Computed values

compound & symmetry & case & method & result \\
\hline
Li$_{2}$ZnO$_{2}$ & Fdd2 & ion: Li, by: vacancy & the learned potential PET-MAD (on structures that it relaxed and DFT didn't) & vacancy-mediated Li migration barrier (MLIP) 0.50 eV; ML-potential V_Li diffusion barrier E$_{mig}$ for transport in all three directions 0.58 eV \\
LiNiF3 & Pnma & ion: Li, by: vacancy & the learned potential PET-OMat (on structures that it relaxed and DFT didn't) & vacancy-mediated Li migration barrier (MLIP) 1.00 eV; ML-potential V_Li diffusion barrier E$_{mig}$ for transport in all three directions 1.13 eV \\
Li$_{3}$Ni$_{2}$In$_{3}$O$_{8}$ & F222 & ion: Li, by: vacancy & the learned potential PET-OMat (on structures that it relaxed and DFT didn't) & vacancy-mediated Li migration barrier (MLIP) 1.00 eV; ML-potential V_Li diffusion barrier E$_{mig}$ for transport in all three directions 1.00 eV \\
LiTlCl$_{2}$ & I4/mcm & ion: Li, by: vacancy & the learned potential PET-MAD (on structures that it relaxed and DFT didn't) & vacancy-mediated Li migration barrier (MLIP) 0.39 eV; ML-potential V_Li diffusion barrier E$_{mig}$ for transport in all three directions 1.03 eV \\
NaLiTa$_{2}$O$_{6}$ & Immm & ion: Li, by: vacancy & the learned potential PET-MAD (on structures that it relaxed and DFT didn't) & vacancy-mediated Li migration barrier (MLIP) 0.64 eV; ML-potential V_Li diffusion barrier E$_{mig}$ for transport in all three directions 2.72 eV \\
Li$_{2}$GeO$_{3}$ & Pnma & ion: Li, by: vacancy, directions: 1 & a learned potential (on structures that it relaxed and DFT didn't) & vacancy-mediated Li migration barrier (MLIP) 0.13 eV \\
LiGaS$_{2}$ & Pna2$_{1}$ & ion: Li, by: vacancy & the learned potential PET-MAD (on structures that it relaxed and DFT didn't) & vacancy-mediated Li migration barrier (MLIP) 0.36 eV; ML-potential V_Li diffusion barrier E$_{mig}$ for transport in all three directions 0.62 eV \\